Computed values

With the study of a defect (r2SCAN, along one configuration coordinate), we obtain for the point defect Cs_Mg in pyrite-type MgO2 a full width at half height of the defect luminescence band at room temperature of 0.86 eV and a Huang-Rhys factor of the defect of 13.2.
With r2SCAN+U, we obtain for the (11-20) face of MnO4SiZn in R-3 an E_surf of 0.97 J/m2.
Calculations on the (010) face of Mg4Al3Os(HPO4)4(PO4)4·8H2O in P1 with r²SCAN (remark: perhaps lowered by a distortion) yield an E_surf of 0.66 J/m2.
Calculations on the lithium thallium niobium oxide Li3TlNb8O22 in P1 with r2SCANh yield a volume of 12.2 Å^3/atom.
With the study of adsorption in HSE06+D4 (starting from r2SCAN's structures), we obtain for the (110) surface of SrIrGa3 in Cmcm an adsorption energy of hydrogen from HSE06 with the D4 dispersion correction of -0.42 eV, an adsorption energy of sulfur from HSE06 with the D4 dispersion correction of -1.93 eV and a HSE06-D4 adsorption energy of H relative to that of S of 1.51 eV.
With r²SCAN, we obtain for hexagonal Li2O2 in P63/mmc an elastic shear modulus of 58 GPa and an elastic modulus of 140 GPa.
Calculations on the (01-12) face of magnesium aluminum chromium sulfide Mg2AlCr3S8 in R-3m with the study of adsorption in HSE06+D4 (starting from r2SCAN's structures) yield an adsorption energy of carbon from HSE06 with the D4 dispersion correction of 4.99 eV.
Calculations on wurtzite-stannite Cu2MnSe4Si with r2SCAN+rVV10 yield an area-weighted mean surface energy from the Wulff construction of 0.46 J/m2.
Calculations on the niobium chromium nitride Nb3Cr3N in Fd-3m with GGA-PBEsol yield an elastic shear modulus of 111 GPa and an elastic modulus of 291 GPa.
With r2SCAN+U, we obtain for the yttrium vanadium oxide Y3VO6 in R-3 an OH adsorption free energy of -0.52 eV.
Calculations on B4Ba4CaLiO28Si8 in Cm with PBE0 yield a theoretical energy band gap of 2.58 eV.
With r²SCAN, we obtain for the (110) face of lanthanum zinc oxide La3ZnO in Imma an E_surf of 0.93 J/m2.
With HSE, we obtain for the barium cobalt oxide BaCoO2 in P3_121 a theoretical energy band gap of 2.61 eV.
With HSE, we obtain for GdBN2 in R-3c a theoretical E_g (direct) of 3.41 eV.
Calculations on cubic double perovskite Ba2O6WZn with r²SCAN yield a r2SCAN high-frequency relative permittivity of 4.57.
With the study of adsorption in BEEF-vdW (on RPBE's structures), we obtain for the (001) face of parkerite-type Bi2Rh3S2 a BEEF-vdW ensemble uncertainty in the H adsorption energy of 0.12 eV, a σ(E_ads) of OOH from the BEEF-vdW ensemble of 0.34 eV and a BEEF-vdW error estimate for the adsorption energy of H relative to that of OOH of 0.29 eV.